Simulation summary

HSE06 on r2SCAN+rVV10 geometries run on NbOI2-structured monolayer NbOBr2, ε_halogen-bridged = +2%, other axis fixed, relaxed from a polar start (remark: not checked against measurements) finished: calculated bandgap energy = 1.75 eV
HSE06 on r2SCAN+rVV10 geometries run on polar orthorhombic (Pca21) HfO2 with Sc on 3.12% of the cation sites and P on 3.12% of the cation sites, stress-free, one quasi-random Hf30ScPO64 cell, lowest unconstrained path found for polarization reversal in 32 formula units finished: calculated bandgap energy (at the transition state) = 5.69 eV
HSE06 on r2SCAN+rVV10 geometries run on MgO in the rock-salt structure with Be occupying 8 of the 16 Mg sites in the cell, most stable configuration found, cell and ions fully relaxed, I41/a symmetry (remark: not checked against measurements; the rock-salt cell is probably only metastable; the rock-salt cell is far from its ideal form) finished: calculated bandgap energy = 6.66 eV
HSE06 on r2SCAN+rVV10 geometries run on CaTiO3 perovskite with 2 In on Ti sites and 1 oxygen vacancy per 8 f.u., space group P1, fully optimized lattice, most stable atomic arrangement found (remark: not checked against measurements) finished: calculated bandgap energy = 3.86 eV
r2SCAN+rVV10 run on a (001) superlattice of perovskite SrTiO3 and SrHfO3, 3 and 1 cation planes in turn, stress-free, space group Pc (remark: not checked against measurements; its symmetry isn't settled) finished: calculated bandgap energy = 2.62 eV
HSE06 on r2SCAN+rVV10 geometries run on wurtzite AlN with Mg on 25% of the cation sites and Zr on 25% of the cation sites, with the dopants filling adjacent basal planes in turn, stress-free, Al24Mg12Zr12N48 cell (remark: this method missed its lab check) finished: calculated bandgap energy (counting any defect levels) = 2.86 eV
HSE06 on r2SCAN+rVV10 geometries run on layered hexagonal (held flat) AlN with Y on 33.3% of the cation sites, clamped to the wurtzite phase's (0001) plane at +2% biaxial strain, one quasi-random Al32Y16N48 cell (remark: this method missed its lab check) finished: calculated bandgap energy (counting any defect levels) = 2.52 eV
HSE06 on r2SCAN+rVV10 geometries run on polar orthorhombic ZrO2 (Pca2₁) with N on 3.12% of anion sites, charge-compensated by vacancies on 1.56% of O sites, film normal (001), +2% biaxial strain, Zr32O61N2 supercell, collective polarization reversal through the tetragonal phase (remark: the tetragonal structure is distorted) finished: calculated bandgap energy (at the transition state) = 4.61 eV
DFT (LDA) run on layered hexagonal (held flat) Al0.67Sc0.33N with Ca on 8.33% of the cation sites and Hf on 8.33% of the cation sites, stress-free, one quasi-random Al24Sc16Hf4Ca4N48 cell (remark: the same calculation in HSE06 missed its lab check) finished: calculated bandgap energy (counting any defect levels) = 0.99 eV
DD-PBE0 on r2SCAN+rVV10 geometries run on SrO in the rock-salt structure with Be occupying 2 of the 16 Sr sites in the cell, single stress-free SQS cell, P-1 (remark: not checked against measurements) finished: calculated bandgap energy = 6.02 eV
HSE06 on r2SCAN+rVV10 geometries run on ZrO2:Lu (Pca2₁, 6.25% cation-site substitution, 1.56% of O sites vacant for charge balance), (111) epitaxial film, biaxial strain of +2%, alloy modelled by one Zr30Lu2O63 SQS, spatially uniform switching where the spacer layers turn polar and the polar layers turn into spacers finished: calculated bandgap energy (at the transition state) = 5.19 eV
DFT (LDA) run on polar orthorhombic (Pca21) Hf0.5Zr0.5O2 with Ba on 6.25% of the cation sites and compensating vacancies on 3.12% of the O sites, clamped to the polar phase's (111) plane at 0% biaxial strain, in its own lowest orientation, one quasi-random Hf15Zr15Ba2O62 cell (remark: not checked against measurements) finished: calculated bandgap energy (counting any defect levels) = 3.71 eV
HSE06 on r2SCAN+rVV10 geometries run on SnSSe (Se-Sn-S from the top) on HfSe2 in the AbC AbC stacking, sites labeled bottom to top, uppercase for anions and lowercase for cations, strained to the same lattice parameter (remark: not checked against measurements) finished: calculated bandgap energy = 0.93 eV
DD-PBE0 on r2SCAN+rVV10 geometries run on rock-salt CaO with 1 Mg for Ca in 16 formula units, stress-free, space group Im-3m (remark: not checked against measurements) finished: calculated bandgap energy = 6.27 eV
HSE06 on r2SCAN+rVV10 geometries run on anatase TiO2/GeO2 (001) superlattice, 5 + 1 cation planes per period, cell relaxed to zero stress, I-4m2 (remark: not checked against measurements) finished: calculated bandgap energy = 3.56 eV
DFT (LDA) run on perovskite SrTiO3 with 6 Ca for Sr and 6 Zr for Ti in 8 formula units, one quasi-random cell, stress-free, space group P1 (remark: not checked against measurements) finished: calculated bandgap energy = 3.19 eV
DFT (LDA) run on perovskite (CaTiO3)_8 containing 2 substitutional Pb at Ca positions, single stress-free SQS cell, P42mc (remark: not checked against measurements) finished: calculated bandgap energy = 1.95 eV
HSE06 on r2SCAN+rVV10 geometries run on 180° domain wall on the (110) plane of Pca2_1 Zr0.75Hf0.25O2, with the tetragonal pattern kept and the polar layers shifted by half a cell, cations ordered with one Hf in each 12-atom cell (remark: not checked against measurements) finished: calculated bandgap energy (of a single domain, on the supercell's k-mesh) = 5.60 eV, calculated bandgap energy (with the walls, on the supercell's k-mesh) = 5.52 eV, VBM position relative to the single-domain VBM = 0.08 eV, conduction band edge relative to a single domain's = 0.00 eV
DFT-r2SCAN run on (Ba,Nb)-codoped HfO2 in the non-polar Pbcn phase, with Ba on 6.25% and Nb on 12.5% of cation sites, zero pressure, one Hf26Nb4Ba2O64 SQS (remark: not checked against measurements) finished: calculated bandgap energy (counting any defect levels) = 3.44 eV
HSE06 on r2SCAN+rVV10 geometries run on Hf0.5Zr0.5O2:S in the polar Pca21 orthorhombic phase, 1.56% anion-site substitution, zero pressure, one Hf16Zr16O63S SQS (remark: not checked against measurements) finished: calculated bandgap energy (counting any defect levels) = 4.70 eV
DFT-PBEsol run on zb-ZnS:Mg with Mg on 16.7% of cation sites, zero pressure, one Zn40Mg8S48 SQS (remark: the same calculation in HSE06 missed its lab check) finished: calculated bandgap energy (counting any defect levels) = 2.24 eV
DFT-r2SCAN run on Sn-alloyed polar Pca2₁ HfO2 with Sn on 6.25% of cation sites, (001) thin film under 0% biaxial strain, one quasirandom Hf30Sn2O64 supercell (remark: not checked against measurements) finished: calculated bandgap energy (counting any defect levels) = 4.46 eV
HSE06 on r2SCAN+rVV10 geometries run on bilayer of H-MoSTe (Te-Mo-S from the bottom) on H-MoSTe (S-Mo-Te from the bottom) in AbA CbC stacking, stacking sequence read from the bottom up, capital letters denote anions (remark: not checked against measurements) finished: calculated bandgap energy = 1.44 eV
DFT (LDA) run on AlN, layered hexagonal, buckling suppressed by constraint, Hf dopant on 6.25% and compensating V_cation on 2.08% of cation sites, in-plane cell vectors of the wurtzite phase's (0001) plane scaled by +3% biaxial strain, one special quasi-random Al44Hf3N48 cell (remark: the same calculation in HSE06 missed its lab check) finished: calculated bandgap energy (counting any defect levels) = 2.74 eV
r2SCAN+rVV10 run on AlN, layered hexagonal, buckling suppressed by constraint, cation-site dopants Ca (8.33%) and Zr (8.33%), in-plane cell vectors of the wurtzite phase's (0001) plane scaled by -3% biaxial strain, one special quasi-random Al40Ca4Zr4N48 cell (remark: the same calculation in HSE06 missed its lab check) finished: calculated bandgap energy (counting any defect levels) = 2.75 eV
HSE06 on r2SCAN+rVV10 geometries run on GaN, layered hexagonal, buckling suppressed by constraint, cation-site dopants Ca (12.5%) and Sn (12.5%), zero pressure, one Ga36Ca6Sn6N48 SQS (remark: this method missed its lab check) finished: calculated bandgap energy (counting any defect levels) = 1.75 eV
HSE06 on r2SCAN+rVV10 geometries run on wz-AlN:Ga,Lu with 12.5% Ga and 12.5% Lu as percentages of all cation sites, unstressed, one Al36Ga6Lu6N48 SQS, uniform polarity inversion across the flat-layer hexagonal state finished: calculated bandgap energy (at the transition state) = 3.73 eV
r2SCAN+rVV10 run on GaN, layered hexagonal, buckling suppressed by constraint, cation-site dopants Zn (6.25%) and W (2.08%), zero pressure, one Ga44Zn3WN48 SQS (remark: the same calculation in HSE06 missed its lab check) finished: calculated bandgap energy (counting any defect levels) = 1.71 eV
HSE06 on r2SCAN+rVV10 geometries run on ZrO2:La (Pca2₁, 6.25% cation-site substitution, 1.56% of O sites vacant for charge balance), (111) epitaxial film, biaxial strain of +1%, alloy modelled by one Zr30La2O63 SQS, spatially uniform switching via a tetragonal structure (remark: the tetragonal structure is distorted) finished: calculated bandgap energy (at the transition state) = 4.90 eV
DFT-r2SCAN run on Ca,Ta co-doped antipolar orthorhombic Pbca Hf0.5Zr0.5O2 with 6.25% Ca and 12.5% Ta on the cation sites, zero pressure, one Hf13Zr13Ta4Ca2O64 SQS (remark: not checked against measurements) finished: calculated bandgap energy (counting any defect levels) = 3.74 eV
HSE06 on r2SCAN+rVV10 geometries run on SrTiO3 in the perovskite structure with 1 Nd and 1 Al substituting for Sr and Ti, respectively, per 8 f.u., SG P1, 1 SQS cell, unstressed (remark: not checked against measurements; 4f levels left out) finished: calculated bandgap energy = 3.51 eV
HSE06 on r2SCAN+rVV10 geometries run on polar orthorhombic (Pca21) HfO2 with Sc on 6.25% of the cation sites and Mo on 3.12% of the cation sites, stress-free, one quasi-random Hf29Sc2MoO64 cell, lowest unconstrained path found for polarization reversal in 32 formula units finished: calculated bandgap energy (at the transition state) = 3.09 eV